Q: What does PBEsol give for tetragonal intermetallic Fe3Pt12Al (P4/mmm, tetragonal) (+1.5% equibiaxial strain in (001))?
A: The relative change in the (001) interplanar spacing is -1.792 %.

Q: What does PBEsol give for YMnFeGe2 (I-4m2) (+1.5% biaxial strain in the (001) plane)?
A: The relative change in the (001) interplanar spacing is -1.489 %.